Computed values

Crystal; Symmetry; System; Method; Remark; Result
calcite-type MgCO3; -; n-type carriers; r2SCAN+SOC; -; "thermopower at 600 K for a doping level of 1e+18 cm⁻³ -672 uV/K; thermopower at 600 K for a doping level of 1e+19 cm⁻³ -474 uV/K; thermopower at 600 K for a doping level of 1e+20 cm⁻³ -279 uV/K; thermopower at 600 K for a doping level of 1e+21 cm⁻³ -111 uV/K"
AgGa(SeO4)2; C2/m, #12; n-type carriers; r2SCAN+SOC; -; "thermopower at 600 K for a doping level of 1e+18 cm⁻³ -475 uV/K; thermopower at 600 K for a doping level of 1e+19 cm⁻³ -280 uV/K; thermopower at 600 K for a doping level of 1e+20 cm⁻³ -111 uV/K"
LaSbO4; P21/c, #14; n-type carriers; HSE06+SOC; -; "thermopower at 600 K for a doping level of 1e+18 cm⁻³ -498 uV/K; thermopower at 600 K for a doping level of 1e+19 cm⁻³ -302 uV/K; thermopower at 600 K for a doping level of 1e+20 cm⁻³ -128 uV/K"
BaH2; Pnma; holes; r2SCAN+SOC; -; "thermopower at 600 K for a doping level of 1e+18 cm⁻³ 689 uV/K; thermopower at 600 K for a doping level of 1e+19 cm⁻³ 491 uV/K; thermopower at 600 K for a doping level of 1e+20 cm⁻³ 294 uV/K; thermopower at 600 K for a doping level of 1e+21 cm⁻³ 113 uV/K"
TlScSe2; R-3m, #166; n-type carriers; HSE06+SOC; -; "thermopower at 600 K for a doping level of 1e+18 cm⁻³ -667 uV/K; thermopower at 600 K for a doping level of 1e+19 cm⁻³ -470 uV/K; thermopower at 600 K for a doping level of 1e+20 cm⁻³ -275 uV/K; thermopower at 600 K for a doping level of 1e+21 cm⁻³ -106 uV/K"
HgC4N2H4Cl2; C2/m, #12; n-type carriers; r2SCAN+SOC; -; "thermopower at 600 K for a doping level of 1e+18 cm⁻³ -660 uV/K; thermopower at 600 K for a doping level of 1e+19 cm⁻³ -462 uV/K; thermopower at 600 K for a doping level of 1e+20 cm⁻³ -267 uV/K; thermopower at 600 K for a doping level of 1e+21 cm⁻³ -96 uV/K"
rhombohedral KNbO3; R3m; electrons; r2SCAN+SOC; -; "thermopower at 600 K for a doping level of 1e+18 cm⁻³ -711 uV/K; thermopower at 600 K for a doping level of 1e+19 cm⁻³ -513 uV/K; thermopower at 600 K for a doping level of 1e+20 cm⁻³ -320 uV/K; thermopower at 600 K for a doping level of 1e+21 cm⁻³ -152 uV/K"
C2H3KN8O2; P-1; holes; HSE06+SOC; The holes are so heavy that they may hop rather than move in bands, which the calculation assumes; "thermopower at 600 K for a doping level of 1e+18 cm⁻³ 742 uV/K; thermopower at 600 K for a doping level of 1e+19 cm⁻³ 543 uV/K; thermopower at 600 K for a doping level of 1e+20 cm⁻³ 345 uV/K; thermopower at 600 K for a doping level of 1e+21 cm⁻³ 144 uV/K"
MoSeS; P-6m2, #187; n-type carriers; r2SCAN+SOC; The undoped crystal's own electrons and holes change the coefficient by 10 μV/K or more up to 10¹⁸ per cm³ at 600 K and up to 10¹⁹ at 900 K, and the second set's often at heavier doping and lower temperature too. Those values hang on the gap, and on giving electrons and holes the same relaxation time. r2SCAN usually makes a gap too narrow. HSE06 gives these bands a gap of 0.97 eV; "thermopower at 600 K for a doping level of 1e+18 cm⁻³ -551 uV/K; thermopower at 600 K for a doping level of 1e+19 cm⁻³ -397 uV/K; thermopower at 600 K for a doping level of 1e+20 cm⁻³ -200 uV/K; thermopower at 600 K for a doping level of 1e+21 cm⁻³ -57 uV/K"
Ba3YB9O18; P63/m, #176; holes; r2SCAN+SOC; The holes are so heavy that they may hop rather than move in bands, which the calculation assumes; "thermopower at 600 K for a doping level of 1e+18 cm⁻³ 759 uV/K; thermopower at 600 K for a doping level of 1e+19 cm⁻³ 560 uV/K; thermopower at 600 K for a doping level of 1e+20 cm⁻³ 362 uV/K; thermopower at 600 K for a doping level of 1e+21 cm⁻³ 160 uV/K"
orthorhombic LaInO3; -; holes; r2SCAN+SOC; -; "thermopower at 600 K for a doping level of 1e+18 cm⁻³ 751 uV/K; thermopower at 600 K for a doping level of 1e+19 cm⁻³ 553 uV/K; thermopower at 600 K for a doping level of 1e+20 cm⁻³ 360 uV/K; thermopower at 600 K for a doping level of 1e+21 cm⁻³ 192 uV/K"
rock-salt BaSe; Fm-3m, #225; n-type carriers; r2SCAN+SOC; -; "thermopower at 600 K for a doping level of 1e+18 cm⁻³ -588 uV/K; thermopower at 600 K for a doping level of 1e+19 cm⁻³ -390 uV/K; thermopower at 600 K for a doping level of 1e+20 cm⁻³ -201 uV/K; thermopower at 600 K for a doping level of 1e+21 cm⁻³ -62 uV/K"